Simulation summary

We ran HSE06 on tetragonal NaFeS2 (I-42d) (using the AgFeS2 cell parameters) and found that its computed minimum vertical band gap is 2.747 eV and its largest atomic spin magnetic moment is 3.691 μ_B. When orthorhombic C6H9FO4 (P212121) is calculated with GW (G₀W₀@r2SCAN), the computed minimum vertical band gap is 8.011 eV. We ran DD-PBE0 on KAgC2 (P42/mmc) and found that its computed minimum vertical band gap is 4.500 eV. When tetragonal Ag2ZnGeSe4 (I-42m) is calculated with HSE06, the computed minimum vertical band gap is 0.810 eV. We ran evGW@r2SCAN on rhombohedral CaS2C2O6F6 (R-3) ((0001) plane strained biaxially by -2.4%) and found that its computed minimum vertical band gap is 11.62 eV. We ran HLE16 on orthorhombic HRhS2 (Pmn21) (+1.6% equibiaxial strain in (010), other strain components zero) and found that its computed minimum vertical band gap is 0.472 eV. When triclinic C10H7N3 (P-1) ((010) plane strained biaxially by +1.2%) is calculated with HSE12s, the computed minimum vertical band gap is 3.132 eV. When trigonal Bi2O3 (P31c) (-3.6% equibiaxial strain in (0001), other strain components zero) is calculated with HSE06, the computed minimum vertical band gap is 2.240 eV. Measurements on unstrained Bi2O3 (β, tetragonal, P-421c) find a band gap of 2.58 eV. When monoclinic Pb2MgSnSe2S2 (Pm) (using the Pb2CdSnSe2S2 cell parameters) is calculated with HSE06, the computed minimum vertical band gap is 0.157 eV. When triclinic C24H20ClNO2S2 (P-1) is calculated with HSE06+D3(BJ), the computed minimum vertical band gap is 1.314 eV. We ran LDA on monoclinic Tl2Al2SeS3 (C2/m) and found that its computed minimum vertical band gap is 2.047 eV. We ran r2SCAN+D3(BJ) on monoclinic YInCl6 (C2/c) and found that its computed minimum vertical band gap is 4.200 eV.